Calculated properties

Compound; Case; Theory; Remark; Result
the reaction N2O* → NO* + N* on Ir(111) precovered with 3.1 acac per nm²; 1.61 nm² cell, acac: acetylacetonate; optB88-vdW//rev-vdW-DF2; "the same calculation in rev-vdW-DF2 missed its lab check on clean surfaces' barriers; the layer rearranges into a lower form than its reference; the layer has a lower arrangement that the search missed; the barrier may be far too high, as the path may not begin at the reactant's lowest pose; the search may have missed a lower arrangement of the layer"; ETS − E(separately adsorbed products) 1.52 eV
surface reaction SiH3Cl(ads) → SiH2Cl(ads) + H(ads) on Ni/Si-terminated NiSi(111) initially covered with PF3 at 2.6 per nm²; lateral cell area: 1.16 nm²; optB88-vdW//rev-vdW-DF2; the same calculation in rev-vdW-DF2 missed its lab check on clean surfaces' barriers; "ETS − E(separately adsorbed products) 1.91 eV; ETS relative to the gas-phase reactant 0.09 eV"
H loss from SiH2Cl2* to give SiHCl2* and H* on the Si-terminated (10-12) facet of NbSi2 already carrying 6.5 Br adatoms per nm²; lateral cell area: 1.53 nm²; RPBE//rev-vdW-DF2; "the surface itself rearranges; the layer rearranges into a higher form than its reference, and a lower one may exist"; "ETS − E(separately adsorbed products) 0.77 eV; ETS relative to the gas-phase reactant 2.18 eV"
the reaction H2O2* → 2 OH* on Rh(111) precovered with 1.3 hfac per nm²; 1.57 nm² cell, hfac: hexafluoroacetylacetonate; RPBE//rev-vdW-DF2; the saddle is mainly another motion than the bond's breaking; ETS − E(separately adsorbed products) 2.45 eV